r2SCAN+rVV10 run on wurtzite GaN doped with 25% Gd on the cation sites, 0 GPa, Ga36Gd12N48 quasirandom supercell, single configuration, one polar domain (remark: this method missed its lab check) finished: piezoelectric constant d33 = 9.7 pm/V, piezoelectric constant d31 = -4.5 pm/V, piezoelectric constant d15 = -5.5 pm/V, piezoelectric constant d33,f of a clamped film (along c) = 5.58 pm/V
HSE06 run on polar orthorhombic (Pca21) ZrO2 with Y on 6.25% of the cation sites and compensating vacancies on 1.56% of the O sites, at zero stress, single quasirandom Zr30Y2O63 supercell without domain walls, tensor axes: 1 long axis, 3 along P (P = 0 in fluorite) (remark: not checked against measurements) finished: piezoelectric constant d33 = -1.4 pm/V, piezoelectric constant d31 = -3.3 pm/V, piezoelectric constant d32 = -2.7 pm/V, piezoelectric constant d15 = -3.5 pm/V, piezoelectric constant d24 = 7.5 pm/V, piezoelectric constant d33,f of a clamped film (along c) = -3.09 pm/V
HSE06 run on wurtzite Al0.67Sc0.33N doped with 16.7% Lu on the cation sites, 0 GPa, Al24Sc16Lu8N48 quasirandom supercell, single configuration, one polar domain (remark: the same calculation in r2SCAN+rVV10 missed its lab check) finished: piezoelectric constant d33 = 51.4 pm/V, piezoelectric constant d31 = -18.4 pm/V, piezoelectric constant d15 = -1.7 pm/V, piezoelectric constant d33,f of a clamped film (along c) = 19.87 pm/V
LDA run on wurtzite Al0.83Sc0.17N doped with 50% Ga on the cation sites, 0 GPa, Ga24Al16Sc8N48 quasirandom supercell, single configuration, one polar domain (remark: the same calculation in r2SCAN+rVV10 missed its lab check) finished: piezoelectric constant d33 = 7.5 pm/V, piezoelectric constant d31 = -3.2 pm/V, piezoelectric constant d15 = -3.7 pm/V, piezoelectric constant d33,f of a clamped film (along c) = 4.92 pm/V
HSE06 run on polar orthorhombic (Pca21) Hf0.5Zr0.5O2 with Be on 9.38% of the cation sites and compensating vacancies on 4.69% of the O sites, at zero stress, single quasirandom Zr15Hf14Be3O61 supercell without domain walls, tensor axes: 1 long axis, 3 along P (P = 0 in fluorite) (remark: not checked against measurements) finished: piezoelectric constant d33 = -0.4 pm/V, piezoelectric constant d31 = -3.1 pm/V, piezoelectric constant d32 = -1.6 pm/V, piezoelectric constant d15 = -1.1 pm/V, piezoelectric constant d24 = 4.8 pm/V, piezoelectric constant d33,f of a clamped film (along c) = -1.86 pm/V
LDA run on Ca/Zr co-substituted wurtzite Al0.75Sc0.25N with cation-site fractions of 2.08% Ca and 2.08% Zr, 0 GPa, Al34Sc12ZrCaN48 quasirandom supercell, single configuration, one polar domain (remark: the same calculation in r2SCAN+rVV10 missed its lab check) finished: piezoelectric constant d33 = 20.4 pm/V, piezoelectric constant d31 = -7.6 pm/V, piezoelectric constant d15 = -3.3 pm/V, piezoelectric constant d33,f of a clamped film (along c) = 11.11 pm/V
LDA run on wurtzite-type Al0.67Sc0.33N substituted with zinc on 18.8% of the cation sites and compensating nitrogen vacancies on 6.25% of the nitrogen sites, 0 GPa, Al23Sc16Zn9N45 quasirandom supercell, single configuration, one polar domain (remark: the same calculation in r2SCAN+rVV10 missed its lab check) finished: piezoelectric constant d33 = 38.1 pm/V, piezoelectric constant d31 = -13.0 pm/V, piezoelectric constant d15 = -2.0 pm/V, piezoelectric constant d33,f of a clamped film (along c) = 17.38 pm/V
PBEsol run on Ga,Ta-codoped polar orthorhombic Hf0.5Zr0.5O2 (Pca2₁) with 6.25% Ga and 6.25% Ta on the cation sites, at zero stress, single quasirandom Hf14Zr14Ga2Ta2O64 supercell without domain walls, tensor axes: 1 long axis, 3 along P (P = 0 in fluorite) (remark: not checked against measurements) finished: piezoelectric constant d33 = -2.1 pm/V, piezoelectric constant d31 = -5.0 pm/V, piezoelectric constant d32 = -2.2 pm/V, piezoelectric constant d15 = -4.4 pm/V, piezoelectric constant d24 = 10.5 pm/V, piezoelectric constant d33,f of a clamped film (along c) = -4.21 pm/V
HSE06 run on Sr/Ti co-substituted wurtzite GaN with cation-site fractions of 8.33% Sr and 8.33% Ti, 0 GPa, Ga40Sr4Ti4N48 quasirandom supercell, single configuration, one polar domain (remark: the same calculation in r2SCAN+rVV10 missed its lab check) finished: piezoelectric constant d33 = 3.7 pm/V, piezoelectric constant d31 = -1.6 pm/V, piezoelectric constant d15 = -3.6 pm/V, piezoelectric constant d33,f of a clamped film (along c) = 2.64 pm/V
r2SCAN+rVV10 run on polar orthorhombic (Pca21) ZrO2 with Yb on 6.25% of the cation sites and compensating vacancies on 1.56% of the O sites, stress-free, one quasi-random Zr30Yb2O63 cell, single domain, axis 1 the long one and 3 along the polarization as counted from fluorite (remark: not checked against measurements) finished: piezoelectric constant d33 = -2.4 pm/V, piezoelectric constant d31 = -1.3 pm/V, piezoelectric constant d32 = -3.4 pm/V, piezoelectric constant d15 = -2.1 pm/V, piezoelectric constant d24 = 8.7 pm/V, piezoelectric constant d33,f of a clamped film (along c) = -3.90 pm/V
PBEsol run on wurtzite ZnO doped with 4.17% Cd on the cation sites, 0 GPa, Zn46Cd2O48 quasirandom supercell, single configuration, one polar domain (remark: the same calculation in r2SCAN+rVV10 missed its lab check) finished: piezoelectric constant d33 = 12.4 pm/V, piezoelectric constant d31 = -6.2 pm/V, piezoelectric constant d15 = -14.4 pm/V, piezoelectric constant d33,f of a clamped film (along c) = 5.98 pm/V
LDA run on wurtzite GaN doped with 8.33% Y on the cation sites, 0 GPa, Ga44Y4N48 quasirandom supercell, single configuration, one polar domain (remark: the same calculation in r2SCAN+rVV10 missed its lab check) finished: piezoelectric constant d33 = 5.2 pm/V, piezoelectric constant d31 = -2.4 pm/V, piezoelectric constant d15 = -3.9 pm/V, piezoelectric constant d33,f of a clamped film (along c) = 3.52 pm/V
LDA run on Sn-doped polar orthorhombic (Pca2_1) Hf0.5Zr0.5O2 with Sn on 6.25% of the cation sites and uncompensated vacancies on 3.12% of the O sites, at zero stress, single quasirandom Hf15Zr15Sn2O62 supercell without domain walls, tensor axes: 1 long axis, 3 along P (P = 0 in fluorite) (remark: not checked against measurements) finished: piezoelectric constant d33 = -2.5 pm/V, piezoelectric constant d31 = -1.7 pm/V, piezoelectric constant d32 = -3.3 pm/V, piezoelectric constant d15 = -2.5 pm/V, piezoelectric constant d24 = 8.3 pm/V, piezoelectric constant d33,f of a clamped film (along c) = -4.13 pm/V
r2SCAN+rVV10 run on wurtzite AlN with Si on 4.17% of the cation sites and C on 4.17% of the anion sites, stress-free, one quasi-random Al46Si2C2N46 cell, single domain (remark: this method missed its lab check) finished: piezoelectric constant d33 = 5.1 pm/V, piezoelectric constant d31 = -2.1 pm/V, piezoelectric constant d15 = -2.5 pm/V, piezoelectric constant d33,f of a clamped film (along c) = 3.94 pm/V
r2SCAN+rVV10 run on polar orthorhombic (Pca21) ZrO2 with Sc on 12.5% of the cation sites and Nb on 12.5% of the cation sites, stress-free, one quasi-random Zr24Sc4Nb4O64 cell, single domain, axis 1 the long one and 3 along the polarization as counted from fluorite (remark: not checked against measurements) finished: piezoelectric constant d33 = -2.4 pm/V, piezoelectric constant d31 = -4.8 pm/V, piezoelectric constant d32 = -3.3 pm/V, piezoelectric constant d15 = -4.4 pm/V, piezoelectric constant d24 = 9.1 pm/V, piezoelectric constant d33,f of a clamped film (along c) = -4.71 pm/V
r²SCAN run on polar orthorhombic (Pca21) ZrO2 with Sc on 12.5% of the cation sites and F on 6.25% of the anion sites, stress-free, one quasi-random Zr28Sc4O60F4 cell, single domain, axis 1 the long one and 3 along the polarization as counted from fluorite (remark: not checked against measurements) finished: piezoelectric constant d33 = -1.3 pm/V, piezoelectric constant d31 = -3.5 pm/V, piezoelectric constant d32 = -2.9 pm/V, piezoelectric constant d15 = -4.1 pm/V, piezoelectric constant d24 = 7.2 pm/V, piezoelectric constant d33,f of a clamped film (along c) = -3.17 pm/V
HSE06 run on Ge-doped polar orthorhombic (Pca2_1) Hf0.5Zr0.5O2 with Ge on 6.25% of the cation sites and uncompensated vacancies on 1.56% of the O sites, at zero stress, single quasirandom Hf15Zr15Ge2O63 supercell without domain walls, tensor axes: 1 long axis, 3 along P (P = 0 in fluorite) (remark: not checked against measurements) finished: piezoelectric constant d33 = -2.1 pm/V, piezoelectric constant d31 = -5.0 pm/V, piezoelectric constant d32 = -1.7 pm/V, piezoelectric constant d15 = -7.2 pm/V, piezoelectric constant d24 = 8.1 pm/V, piezoelectric constant d33,f of a clamped film (along c) = -3.83 pm/V
PBEsol run on wurtzite AlN doped with 8.33% Dy on the cation sites, 0 GPa, Al44Dy4N48 quasirandom supercell, single configuration, one polar domain (remark: the same calculation in r2SCAN+rVV10 missed its lab check) finished: piezoelectric constant d33 = 8.4 pm/V, piezoelectric constant d31 = -3.5 pm/V, piezoelectric constant d15 = -3.6 pm/V, piezoelectric constant d33,f of a clamped film (along c) = 5.74 pm/V
r2SCAN+rVV10 run on Ti-doped wurtzite ZnO with Ti on 4.17% of cation sites and charge-compensating vacancies on 4.17% of cation sites, 0 GPa, Zn44Ti2O48 quasirandom supercell, single configuration, one polar domain (remark: this method missed its lab check) finished: piezoelectric constant d33 = 16.0 pm/V, piezoelectric constant d31 = -7.5 pm/V, piezoelectric constant d15 = -14.0 pm/V, piezoelectric constant d33,f of a clamped film (along c) = 7.79 pm/V
r²SCAN run on wurtzite Al0.67Sc0.33N with Ca on 8.33% of the cation sites and Hf on 8.33% of the cation sites, stress-free, one quasi-random Al24Sc16Hf4Ca4N48 cell, single domain (remark: the same calculation in r2SCAN+rVV10 missed its lab check; uncertain, as one strain is very soft; functionals disagree widely) finished: piezoelectric constant d33 = 46.9 pm/V
PBEsol run on wurtzite Al0.67Sc0.33N alloyed with Zn at 2.08% of the metal sites and O at 2.08% of the non-metal sites, 0 GPa, Al31Sc16ZnN47O quasirandom supercell, single configuration, one polar domain (remark: the same calculation in r2SCAN+rVV10 missed its lab check) finished: piezoelectric constant d33 = 36.9 pm/V, piezoelectric constant d31 = -12.8 pm/V, piezoelectric constant d15 = -2.8 pm/V, piezoelectric constant d33,f of a clamped film (along c) = 17.31 pm/V
r²SCAN run on Sr,Mo-codoped polar orthorhombic ZrO2 (Pca2₁) with 6.25% Sr and 6.25% Mo on the cation sites, at zero stress, single quasirandom Zr28Sr2Mo2O64 supercell without domain walls, tensor axes: 1 long axis, 3 along P (P = 0 in fluorite) (remark: not checked against measurements; the polar phase is strongly distorted; uncertain, as one strain is very soft; functionals disagree widely) finished: piezoelectric constant d33 = -20.5 pm/V
PBEsol run on polar orthorhombic (Pca21) Hf0.5Zr0.5O2 with Cr on 12.5% of the cation sites and compensating vacancies on 3.12% of the O sites, at zero stress, single quasirandom Hf14Zr14Cr4O62 supercell without domain walls, tensor axes: 1 long axis, 3 along P (P = 0 in fluorite) (remark: not checked against measurements) finished: piezoelectric constant d33 = -4.7 pm/V, piezoelectric constant d31 = -2.0 pm/V, piezoelectric constant d32 = -1.5 pm/V, piezoelectric constant d15 = -2.3 pm/V, piezoelectric constant d24 = 6.6 pm/V, piezoelectric constant d33,f of a clamped film (along c) = -5.72 pm/V
PBEsol run on wurtzite Al0.83Sc0.17N with Lu on 2.08% of the cation sites, stress-free, one quasi-random Al39Sc8LuN48 cell, single domain (remark: the same calculation in r2SCAN+rVV10 missed its lab check) finished: piezoelectric constant d33 = 12.8 pm/V, piezoelectric constant d31 = -5.0 pm/V, piezoelectric constant d15 = -3.2 pm/V, piezoelectric constant d33,f of a clamped film (along c) = 7.99 pm/V
LDA run on hexagonal wurtzite AlN containing indium on 16.7% of cation sites, arranged as whole columns along [0001], Al40In8N48 supercell, zero stress, monodomain (remark: the same calculation in r2SCAN+rVV10 missed its lab check) finished: piezoelectric constant d33 = 5.9 pm/V, piezoelectric constant d31 = -2.6 pm/V, piezoelectric constant d15 = -3.9 pm/V, piezoelectric constant d33,f of a clamped film (along c) = 4.28 pm/V
r2SCAN+rVV10 run on B/La co-substituted wurtzite AlN with cation-site fractions of 12.5% B and 12.5% La, 0 GPa, Al36B6La6N48 quasirandom supercell, single configuration, one polar domain (remark: this method missed its lab check; uncertain, as one strain is very soft) finished: piezoelectric constant d33 = 8.2 pm/V, piezoelectric constant d31 = -3.2 pm/V, piezoelectric constant d15 = -9.0 pm/V
r2SCAN+rVV10 run on polar orthorhombic ZrO2 (space group Pca2_1) with 3.12% of the cations replaced by Y and 1.56% of the anions replaced by F, at zero stress, single quasirandom Zr31YO63F supercell without domain walls, tensor axes: 1 long axis, 3 along P (P = 0 in fluorite) (remark: not checked against measurements) finished: piezoelectric constant d33 = -2.6 pm/V, piezoelectric constant d31 = -2.4 pm/V, piezoelectric constant d32 = -3.1 pm/V, piezoelectric constant d15 = -2.9 pm/V, piezoelectric constant d24 = 8.3 pm/V, piezoelectric constant d33,f of a clamped film (along c) = -4.35 pm/V
HSE06 run on polar orthorhombic (Pca21) HfO2 with Gd on 6.25% of the cation sites and compensating vacancies on 1.56% of the O sites, stress-free, one quasi-random Hf30Gd2O63 cell, single domain, axis 1 the long one and 3 along the polarization as counted from fluorite (remark: not checked against measurements) finished: piezoelectric constant d33 = -1.7 pm/V, piezoelectric constant d31 = -3.7 pm/V, piezoelectric constant d32 = -1.7 pm/V, piezoelectric constant d15 = -3.7 pm/V, piezoelectric constant d24 = 5.5 pm/V, piezoelectric constant d33,f of a clamped film (along c) = -3.25 pm/V
r2SCAN+rVV10 run on polar orthorhombic ZrO2 (space group Pca2_1) with 12.5% of the cations replaced by La and 6.25% of the anions replaced by F, at zero stress, single quasirandom Zr28La4O60F4 supercell without domain walls, tensor axes: 1 long axis, 3 along P (P = 0 in fluorite) (remark: not checked against measurements) finished: piezoelectric constant d33 = -2.1 pm/V, piezoelectric constant d31 = -3.4 pm/V, piezoelectric constant d32 = -2.0 pm/V, piezoelectric constant d15 = -2.9 pm/V, piezoelectric constant d24 = 8.1 pm/V, piezoelectric constant d33,f of a clamped film (along c) = -3.96 pm/V
r2SCAN+rVV10 run on wurtzite AlN with Ga on 16.7% of the cation sites and Gd on 16.7% of the cation sites, stress-free, one quasi-random Al32Ga8Gd8N48 cell, single domain (remark: this method missed its lab check) finished: piezoelectric constant d33 = 7.3 pm/V, piezoelectric constant d31 = -3.3 pm/V, piezoelectric constant d15 = -4.6 pm/V, piezoelectric constant d33,f of a clamped film (along c) = 4.92 pm/V
r2SCAN+rVV10 run on Be/Sn co-substituted wurtzite AlN with cation-site fractions of 12.5% Be and 12.5% Sn, 0 GPa, Al36Be6Sn6N48 quasirandom supercell, single configuration, one polar domain (remark: this method missed its lab check) finished: piezoelectric constant d33 = 6.0 pm/V, piezoelectric constant d31 = -2.5 pm/V, piezoelectric constant d15 = -2.8 pm/V, piezoelectric constant d33,f of a clamped film (along c) = 4.50 pm/V
LDA run on wurtzite AlN doped with 25% In on the cation sites, 0 GPa, Al36In12N48 quasirandom supercell, single configuration, one polar domain (remark: the same calculation in r2SCAN+rVV10 missed its lab check) finished: piezoelectric constant d33 = 5.8 pm/V, piezoelectric constant d31 = -2.7 pm/V, piezoelectric constant d15 = -4.4 pm/V, piezoelectric constant d33,f of a clamped film (along c) = 4.14 pm/V